When polar orthorhombic (Pca21) HfO2 with Y on 12.5% of the cation sites and compensating vacancies on 3.12% of the O sites, with the dopants filling adjacent cation planes in turn, normal to the polar phase's c axis (stress-free, Hf28Y4O62 cell, single domain, axis 1 the long one and 3 along the polarization as counted from fluorite) is calculated with r²SCAN+rVV10 (remark: not checked against measurements; a more distorted form of the stress-free polar phase is lower), the elastic constant C11 is 375 GPa, the elastic constant C22 is 392 GPa, the elastic constant C33 is 389 GPa, the elastic constant C23 is 133 GPa, the elastic constant C13 is 115 GPa and the elastic constant C12 is 151 GPa. When the dissociation of adsorbed Si₂H₆ into adsorbed SiH₃SiH₂ and H on (CH₃)₃CN-precovered Mo(110) (2.9 (CH₃)₃CN per nm²) (1.75 nm² cell) is calculated with optB88-vdW//rev-vdW-DF2 (remark: the same calculation in rev-vdW-DF2 missed its lab check on clean surfaces' barriers; the saddle is mainly another motion than the bond's breaking), the saddle-point energy with respect to the gaseous reactant is -0.18 eV. We ran r²SCAN+rVV10//rev-vdW-DF2 on the reaction Pt(CH2CHCH2)2(g) + SiH2I2(g) → PtSi(s) + 2 CH3CHCH2(g) + I2(g) (remark: this method missed its lab check, putting depositions too far uphill) and found that its electronic energy of reaction is -2.08 eV, its reaction free energy at 200 °C with each gas at 1 bar is -2.72 eV, its reaction free energy at 300 °C with each gas at 1 bar is -2.88 eV and its reaction free energy at 400 °C with each gas at 1 bar is -3.03 eV. When the reaction Ir(EtCp)(cod)(g) + 3/2 Al(CH3)2Cl(g) → IrAl(s) + 1/2 AlCl3(g) + cyclo[C(CCH2)CHCHCHCH](g) + 4 C2H4(g) + 1/4 C2H2(g) + 5/2 CH3(g) (cod: 1,5-cyclooctadiene) is calculated with CCSD(T) with measured sublimation enthalpies and rev-vdW-DF2's formation energy of the solid, the ΔH_rxn(298 K) is 7.80 eV. When HfI₄/NH-terminated TiN(111), NH filling the next N layer (coverage 1.08 per nm², intact) is calculated with r²SCAN+rVV10 (remark: an idealized termination), the shortest Hf-N bond length between adsorbate and surface is 2.24 Å, the shortest H···I hydrogen-bond distance (surface N-H donor) is 2.32 Å and the largest change in Hf-I bond length on adsorption is 0.370 Å. When hydrogen interstitial defect in a-In-Zn-O, In/Zn = 1/3 (153-atom sample no. 7, Fermi level at the conduction band minimum, against ½H2) is calculated with HISS (remark: a learned potential made the glass; not checked against measurements), the site-minimum formation energy, charge +1 is -1.28 eV, the minimum E_form over sites (q = -1, non-hydride structures omitted at q = -1) is 0.54 eV and the minimum E_form over sites (q = -1, hydroxyl next to 2 trapped electrons) is 0.13 eV. When the L10 TiAl(101) / 7 atomic planes of Ta-terminated rock-salt TaN(111) / L10 TiAl(101) junction (listed from the bottom up, matched at 8:13:8 surface cells, strained by up to 1.2%, each crystal's close-packed rows turned from the last one's by 14° then 14°, the two leads aligned) is calculated with GGA-PBEsol (remark: the same calculation in r2SCAN missed its lab check; an idealized interface), the W_ad between TaN and the overlying TiAl is 4.50 J/m2. When wurtzite GaN alloyed with Be and Ti at 4.17% and 4.17% of the cation sites, respectively (stress-free, one quasi-random Ga44Be2Ti2N48 cell) is calculated with r²SCAN+rVV10, the volume/cation is 22.39 Å^3, the ratio of the c to the a lattice parameter is 1.625 and the mean wurtzite u value is 0.3770.